{"formula": "amorphous SiO2 with 4.1 OH per nm²", "case": "reaction O-[C2H6ClSi]* + MoO2Cl2 → O-MoOCl2(O[C2H6ClSi])* at a full inhibitor layer of dichlorodimethylsilane (bound by SiMe2Cl2 + H* → SiC2H6Cl* + HCl; 2.8 per nm²), less one molecule per cell,, 1.45 nm² cell, gas at 10 Pa", "xc": "transition-state theory on rev-vdW-DF2//r2SCAN+rVV10", "remark": "not checked against measurements; an unconfirmed saddle; one patch of a glass that a learned potential made; the product can fall back, so it assumes a further step that takes 1 s; the slab has a lower form; with estimated vibrations", "log10 of the net rate per site in s⁻¹, ignoring competing reactions (250 °C)": -13.9, "log10 of the net rate per site in s⁻¹, ignoring competing reactions (400 °C)": -11.3, "log10 of the net rate per site in s⁻¹, ignoring competing reactions (550 °C)": -11.5}
{"formula": "Cu(111) (clean surface)", "case": "reaction Ru(EtCp)2 → C14H17Ru* + H* (by C-H scission; Ru(EtCp)2 = bis(ethylcyclopentadienyl)ruthenium) at a full inhibitor layer of pivalic acid (bound by tBuCOOH → C5H9O2* + ½ H2; 3.4 per nm²), less one molecule per cell,, 10 Pa gas pressure, 1.48 nm² cell", "xc": "transition-state theory on r2SCAN+rVV10", "remark": "not checked against measurements; assumes that the H is carried off; the inhibitors move aside, over an unknown barrier; with estimated vibrations", "log10 of the net rate per site in s⁻¹, ignoring competing reactions (150 °C)": -4.5, "log10 of the net rate per site in s⁻¹, ignoring competing reactions (250 °C)": -3.8, "log10 of the net rate per site in s⁻¹, ignoring competing reactions (350 °C)": -3.2}
{"formula": "a-HfO2 with an OH site density of 6.7 sites/nm²", "case": "reaction O-[C3H9Si]* + Hf(OtBu)4 → O-Hf(OtBu)3* + [C3H9Si]OtBu (Hf(OtBu)4 = tetrakis(tert-butoxo)hafnium) at a full inhibitor layer of (dimethylamino)trimethylsilane (bound by SiMe3(NMe2) + H* → SiC3H9* + C2H7N; 2.5 per nm²), less one molecule per cell,, 10 Pa gas pressure, 1.19 nm² cell", "xc": "transition-state theory on HSE06-D3(BJ)//r2SCAN+rVV10", "remark": "not checked against measurements; an unconfirmed saddle; crowded by its periodic images; one patch of a glass that a learned potential made; the separated products may be too high; with estimated vibrations", "log10 of the net rate per site in s⁻¹, ignoring competing reactions (150 °C)": -17.0, "log10 of the net rate per site in s⁻¹, ignoring competing reactions (250 °C)": -15.3, "log10 of the net rate per site in s⁻¹, ignoring competing reactions (350 °C)": -14.1}
{"formula": "Cu2O(100) model of the Cu native oxide, with 5.6 bridging OH sites per nm²", "case": "reaction HfCl4 → HfCl3* + Cl* at a full inhibitor layer of (dimethylamino)trimethylsilane (bound by SiMe3(NMe2) + H* → SiC3H9* + C2H7N; 2.8 per nm²), 10 Pa gas pressure, 1.43 nm² cell", "xc": "transition-state theory on r2SCAN+rVV10", "remark": "not checked against measurements; a product has no bond to the surface, and might desorb; a surface atom is drawn up, over an unknown barrier; with estimated vibrations", "log10 of the net rate per site in s⁻¹, ignoring competing reactions (150 °C)": -8.8, "log10 of the net rate per site in s⁻¹, ignoring competing reactions (250 °C)": -7.4, "log10 of the net rate per site in s⁻¹, ignoring competing reactions (350 °C)": -6.5}
{"formula": "a-Al2O3 with an OH site density of 7.2 sites/nm²", "case": "reaction C2H3O2* + H2O → AcOH + OH* at a full inhibitor layer of acetic acid (bound by AcOH + OH* → C2H3O2* + H2O; 5.4 per nm²), 10 Pa gas pressure, 1.11 nm² cell", "xc": "transition-state theory on optB88-vdW//r2SCAN+rVV10", "remark": "r2SCAN+rVV10 missed its lab check on layers' densities and losses; a higher saddle may lie on the way; one patch of a glass that a learned potential made; the loss may only thin the layer; the slab has a lower form; the top comes before the co-reactant splits; with estimated vibrations", "log10 of the net rate per site in s⁻¹, ignoring competing reactions (150 °C)": -6.6, "log10 of the net rate per site in s⁻¹, ignoring competing reactions (250 °C)": -4.4, "log10 of the net rate per site in s⁻¹, ignoring competing reactions (350 °C)": -3.5, "log10 of the net rate per site in s⁻¹, ignoring competing reactions (450 °C)": -2.9}
{"formula": "W(110) (clean surface)", "case": "reaction SiH(NMe2)3 → Si(NMe2)3* + H* (SiH(NMe2)3 = tris(dimethylamino)silane) at a full inhibitor layer of (dimethylamino)trimethylsilane (bound by SiMe3(NMe2) → SiC5H14N* + ½ H2; 2.0 per nm²), less one molecule per cell,, 10 Pa gas pressure, 1.48 nm² cell", "xc": "transition-state theory on r2SCAN+rVV10", "remark": "not checked against measurements; from a constrained structure, not a true saddle; with estimated vibrations", "log10 of the net rate per site in s⁻¹, ignoring competing reactions (150 °C)": 4.3, "log10 of the net rate per site in s⁻¹, ignoring competing reactions (250 °C)": 4.3, "log10 of the net rate per site in s⁻¹, ignoring competing reactions (350 °C)": 4.2}
{"formula": "bare Ru(0001)", "case": "reaction triazole → C2H3N3* (with its ring open; triazole = 1,2,4-triazole), 1.01 nm² cell, gas at 10 Pa", "xc": "transition-state theory on r2SCAN+rVV10", "remark": "this method missed its lab check on sticking probabilities; with estimated vibrations", "log10 of the net rate per site in s⁻¹, ignoring competing reactions (150 °C)": 4.5, "log10 of the net rate per site in s⁻¹, ignoring competing reactions (250 °C)": 4.4, "log10 of the net rate per site in s⁻¹, ignoring competing reactions (350 °C)": 4.4, "log10 of the net rate per site in s⁻¹, ignoring competing reactions (450 °C)": 4.4}
{"formula": "amorphous Si3N4 with 4.3 NH2 and 4.3 NH per nm²", "case": "reaction N-H* + Ta(NtBu)(NMe2)3 → N-Ta(NHtBu)(NMe2)3* (Ta(NtBu)(NMe2)3 = (tert-butylimido)tris(dimethylamido)tantalum), 1.16 nm² cell, gas at 10 Pa", "xc": "transition-state theory on rev-vdW-DF2//r2SCAN+rVV10", "remark": "this method missed its lab check on sticking probabilities; crowded by its periodic images; its edge-sharing tetrahedra may be unusually reactive; one patch of a glass that a learned potential made; the product can fall back, so it assumes a further step that takes 1 s; the slab has a lower form; with estimated vibrations", "log10 of the net rate per site in s⁻¹, ignoring competing reactions (150 °C)": -3.2, "log10 of the net rate per site in s⁻¹, ignoring competing reactions (250 °C)": -5.9, "log10 of the net rate per site in s⁻¹, ignoring competing reactions (350 °C)": -7.7, "log10 of the net rate per site in s⁻¹, ignoring competing reactions (450 °C)": -9.1}
{"formula": "a-TiO2 with an OH site density of 4.1 sites/nm²", "case": "reaction O-H* + MoF6 → O-MoF5* + HF (with that O pulled off the surface in the product's settled form), 10 Pa gas pressure, 1.46 nm² cell", "xc": "transition-state theory on optB88-vdW//r2SCAN+rVV10", "remark": "r2SCAN+rVV10 missed its lab check on sticking probabilities; a higher saddle may lie on the way; an unconfirmed saddle; one patch of a glass that a learned potential made; with estimated vibrations", "log10 of the net rate per site in s⁻¹, ignoring competing reactions (150 °C)": 1.5, "log10 of the net rate per site in s⁻¹, ignoring competing reactions (250 °C)": 1.2, "log10 of the net rate per site in s⁻¹, ignoring competing reactions (350 °C)": 1.1, "log10 of the net rate per site in s⁻¹, ignoring competing reactions (450 °C)": 0.9}
{"formula": "TiN (100), bare", "case": "reaction RuO4 → RuO3* + O* at a full inhibitor layer of trimethoxy(propyl)silane (bound by Si(nPr)(OMe)3 → SiC5H13O2* + CH3O*; 1.7 per nm²), 10 Pa gas pressure, 1.78 nm² cell", "xc": "transition-state theory on r2SCAN+rVV10", "remark": "not checked against measurements; an unconfirmed saddle; other bonds change too; with estimated vibrations", "log10 of the net rate per site in s⁻¹, ignoring competing reactions (150 °C)": 4.3, "log10 of the net rate per site in s⁻¹, ignoring competing reactions (250 °C)": 4.3, "log10 of the net rate per site in s⁻¹, ignoring competing reactions (350 °C)": 4.2}